Within transition-state theory on r2SCAN+rVV10, the reaction Mo(CO)3(cht·H)* + H2 → MoH(CO)3* + cht·H2 on amorphous WO3 with 4.1 OH per nm² (a model of tungsten's native oxide), carrying the product of O-H* + Mo(cht)(CO)3 → O-Mo(CO)3(cht·H)* (1.46 nm² periodic slab, gas held at 10 Pa) (remark: not checked against measurements; a higher saddle may lie on the way; one patch of a glass that a learned potential made; the precursor's own reaction is doubtful) is found to have a kB T² d ln k/dT for the reaction from the adsorbed state at 250 °C of 1.17 eV, a log10 of the pre-exponential factor for the reaction from the adsorbed state in s⁻¹ at 250 °C of 9.9, a log10 of the surface reaction rate constant relative to the adsorbed state, k in s⁻¹, T = 250 °C of -1.3 and a log10 γ (γ = reaction probability per collision) at 250 °C of -13.7. Within transition-state theory on optB88-vdW//r2SCAN+rVV10, bis(cyclopentadienyl)cobalt adsorbed on bare TiN(100) surface (surface cell area 1.16 nm²) (remark: not checked against measurements) is found to have an activation energy of non-dissociative desorption at 250 °C (Arrhenius) of 0.85 eV, a lg(k_des/s⁻¹), molecular desorption, T = 150 °C of 6.8, a lg(k_des/s⁻¹), molecular desorption, T = 250 °C of 8.8, a lg(k_des/s⁻¹), molecular desorption, T = 350 °C of 10.0 and a lg(k_des/s⁻¹), molecular desorption, T = 450 °C of 11.0. Within r2SCAN+rVV10, the reaction O-H* + Ru(EtCp)2 → O-Ru(EtCp)* + EtCpH (Ru(EtCp)2 = bis(ethylcyclopentadienyl)ruthenium) at a full inhibitor layer of acetylacetone (enol) (bound by Hacac + OH* → C5H7O2* + H2O; 2.5 per nm²), less one molecule per cell, on model ruthenium native oxide, disordered RuO₂ on Ru(0001), OH density 3.8 per nm² (surface cell area 1.57 nm²) (remark: not checked against measurements; from a constrained structure, not a true saddle; one patch of a glass that a learned potential made) is found to have an apparent activation energy relative to the separated reactants of 1.13 eV, a barrier height measured from the adsorbed state of 2.42 eV and an increase in TS energy caused by the inhibitor, relative to the uninhibited surface, each at its best site of 0.85 eV. Within rev-vdW-DF2//r2SCAN+rVV10, the reaction [C4H9S]* + WCl5 → Cl* + [C4H9S]WCl4 at a full inhibitor layer of butanethiol (bound by BuSH → C4H9S* + ½ H2; 6.1 per nm²) on bare W(110) surface (surface cell area 1.48 nm²) (remark: not checked against measurements) is found to have a final-state energy with products adsorbed, relative to reactants at infinite separation of 1.16 eV. Within transition-state theory on r2SCAN+rVV10, the reaction O-H* + Hf(NMe2)4 → O-Hf(NMe2)3* + HNMe2 (Hf(NMe2)4 = tetrakis(dimethylamido)hafnium) at a full inhibitor layer of (dimethylamino)dimethyl(3,3,3-trifluoropropyl)silane (bound by SiMe2(C2H4CF3)(NMe2) + H* → SiC5H10F3* + C2H7N; 1.7 per nm²), less one molecule per cell, on amorphous HfO2 with 6.7 OH per nm² (1.19 nm² cell, gas at 10 Pa) (remark: not checked against measurements; from a constrained structure, not a true saddle; one patch of a glass that a learned potential made; the true top may be higher; with estimated vibrations) is found to have a log10 of the net rate per site in s⁻¹ at 150 °C, for this reaction in the absence of competing ones of 4.1, a log10 of the net rate per site in s⁻¹ at 250 °C, for this reaction in the absence of competing ones of 3.6 and a log10 of the net rate per site in s⁻¹ at 350 °C, for this reaction in the absence of competing ones of 2.0. Within rev-vdW-DF2//r2SCAN+rVV10, the reaction Hf(MeCp)2Me2 → C14H19Hf* + H* (by C-H scission; Hf(MeCp)2Me2 = dimethylbis(methylcyclopentadienyl)hafnium) on bare Cu(111) surface (surface cell area 1.48 nm²) (remark: not checked against measurements) is found to have a final-state energy with products adsorbed, relative to reactants at infinite separation of -0.26 eV. Within transition-state theory on optB88-vdW//r2SCAN+rVV10, the reaction RuO4 → RuO3* + O* at a full inhibitor layer of (dimethylamino)dimethyl(octyl)silane (bound by SiMe2(nOct)(NMe2) → SiC12H28N* + ½ H2; 1.9 per nm²) on bare Ru(0001) surface (1.57 nm² periodic slab, gas held at 10 Pa) (remark: not checked against measurements; an unconfirmed saddle; its electronic state is in doubt; the adsorbed precursor is ionized, so this holds only at about one per cell; with estimated vibrations) is found to have a log10 of the net rate per site in s⁻¹ at 150 °C, for this reaction in the absence of competing ones of 4.3, a log10 of the net rate per site in s⁻¹ at 250 °C, for this reaction in the absence of competing ones of 4.3 and a log10 of the net rate per site in s⁻¹ at 350 °C, for this reaction in the absence of competing ones of 4.2. Within transition-state theory on optB88-vdW//r2SCAN+rVV10, the reaction [C6H5N]H* + Hf(NMe2)4 → [C6H5N]Hf(NMe2)3* + HNMe2 (Hf(NMe2)4 = tetrakis(dimethylamido)hafnium) at a full inhibitor layer of aniline (bound by aniline → C6H6N* + ½ H2; 3.9 per nm²) on bare TaN(100) (cubic, distorted) (1.54 nm² periodic slab, gas held at 10 Pa) (remark: not checked against measurements; from a constrained structure, not a true saddle; its electronic state is in doubt; the ideal slab's distortion is peculiar to this cell; with estimated vibrations) is found to have a log10 of the surface reaction rate constant relative to the adsorbed state, k in s⁻¹, T = 250 °C of -36.9. The reaction O-H* + Ru(EtCp)2 → O-Ru(EtCp)* + EtCpH (Ru(EtCp)2 = bis(ethylcyclopentadienyl)ruthenium) at a full inhibitor layer of 1,3-diisopropylimidazol-2-ylidene (bound by IiPr + H* → C9H17N2*; 0.7 per nm²) on amorphous SiO2 with 4.1 OH per nm² (1.45 nm² cell, gas at 10 Pa) was studied in transition-state theory on optB88-vdW//r2SCAN+rVV10 (remark: not checked against measurements; one patch of a glass that a learned potential made; the product can fall back, so it assumes a further step that takes 1 s; the slab has a lower form; with estimated vibrations), where its log10 of the net rate per site in s⁻¹ at 250 °C, for this reaction in the absence of competing ones equals -11.2 and its log10 of the net rate per site in s⁻¹ at 350 °C, for this reaction in the absence of competing ones equals -8.8. Within transition-state theory on rev-vdW-DF2//r2SCAN+rVV10, MoO2Cl2 adsorbed on a full inhibitor layer of butanethiol (bound by BuSH + OH* → C4H9S* + H2O; 3.0 per nm²) on hydroxylated m-ZrO₂(1̄11) surface (4.5 bridging OH/nm²) (1.33 nm² periodic slab, gas held at 10 Pa) (remark: not checked against measurements; with estimated vibrations) is found to have a base-10 logarithm of the equilibrium fractional coverage of the intact adsorbate at 400 °C, without reactions of -1.3. The reaction Si-H* + Ru(dmbd)(CO)3 → Si-Ru(CO)3(dmbd·H)* (Ru(dmbd)(CO)3 = tricarbonyl(2,3-dimethylbutadiene)ruthenium) on Si(110) surface with each topmost Si atom capped by one hydrogen atom (1.25 nm² periodic slab, gas held at 10 Pa) was studied in transition-state theory on HSE06-D3(BJ)//r2SCAN+rVV10 (remark: r2SCAN+rVV10 missed its lab check on sticking probabilities; the product can fall back, so it assumes a further step that takes 1 s; with estimated vibrations), where its log10 of the net rate per site in s⁻¹ at 150 °C, for this reaction in the absence of competing ones equals -15.9, its log10 of the net rate per site in s⁻¹ at 250 °C, for this reaction in the absence of competing ones equals -15.4, its log10 of the net rate per site in s⁻¹ at 350 °C, for this reaction in the absence of competing ones equals -15.1 and its log10 of the net rate per site in s⁻¹ at 450 °C, for this reaction in the absence of competing ones equals -14.9. Within transition-state theory on r2SCAN+rVV10, the reaction N-H* + Mn(iPr-amd)2 → N-Mn(iPr-amd)* + HiPr-amd (Mn(iPr-amd)2 = bis(N,N'-diisopropylacetamidinato)manganese) on amorphous Si₃N₄ with 4.3 NH₂ and 4.3 NH per 100 Å² of surface (2.33 nm² periodic slab, gas held at 10 Pa) (remark: not checked against measurements; its edge-sharing tetrahedra may be unusually reactive; one patch of a glass that a learned potential made; the slab has a lower form) is found to have an Ea for desorption of the gaseous product (Arrhenius, 250 °C) of 1.19 eV, a log10 of the product desorption prefactor in s⁻¹ (250 °C) of 19.8 and a lg(k_des/s⁻¹) for gaseous product desorption, T = 250 °C of 8.3. The reaction Ru(tmm)(CO)3 → C7H5O3Ru* + H* (by C-H scission; Ru(tmm)(CO)3 = tricarbonyl(trimethylenemethane)ruthenium) at a full inhibitor layer of trimethoxy(propyl)silane (bound by Si(nPr)(OMe)3 → SiC6H15O3* + ½ H2; 1.4 per nm²) on bare Co(0001) surface (surface cell area 1.47 nm²) was studied in r2SCAN+rVV10 (remark: the inhibitors move aside, over an unknown barrier), where its QTAIM charge of the reacting Co atom at the transition state equals 0.06 e, its QTAIM charge of the reacting C atom at the transition state equals -0.41 e and its QTAIM charge of the reacting H atom at the transition state equals -0.10 e. Within transition-state theory on r2SCAN+rVV10, the reaction Mo(NtBu)2(NMe2)* + H2 → MoH(NtBu)2* + HNMe2 on wurtzite CoO(0001) with 5.7 bridging OH per nm² (a model of cobalt's native oxide), carrying the product of O-H* + Mo(NtBu)2(NMe2)2 → O-Mo(NtBu)2(NMe2)* + HNMe2 (1.40 nm² cell, gas at 10 Pa) (remark: not checked against measurements; the reference surface relaxed to a lower form; with estimated vibrations) is found to have a log10 of the net rate per site in s⁻¹ at 150 °C, for this reaction in the absence of competing ones of -10.6, a log10 of the net rate per site in s⁻¹ at 250 °C, for this reaction in the absence of competing ones of -8.0, a log10 of the net rate per site in s⁻¹ at 350 °C, for this reaction in the absence of competing ones of -6.3 and a log10 of the net rate per site in s⁻¹ at 450 °C, for this reaction in the absence of competing ones of -5.0. The reaction C4H9S* → C4H9* + S* at a full inhibitor layer of butanethiol (bound by BuSH → C4H9S* + ½ H2; 6.5 per nm²) on bare NiAl(110) surface (surface cell area 0.92 nm²) was studied in r2SCAN+rVV10, where its QTAIM charge of the reacting Ni atom at the transition state equals -0.75 e, its QTAIM charge of the reacting C atom at the transition state equals -0.14 e and its QTAIM charge of the reacting S atom at the transition state equals -0.90 e. The reaction RuCp2 → Ru(C5H5)* + C5H5* (RuCp2 = bis(cyclopentadienyl)ruthenium) on bare amorphous Al2O3 (1.11 nm² cell) was studied in ωB97M-V//r2SCAN+rVV10 (remark: r2SCAN+rVV10 missed its lab check on barriers; a lower path may exist; one patch of a glass that a learned potential made), where its apparent activation energy relative to the separated reactants equals 1.57 eV.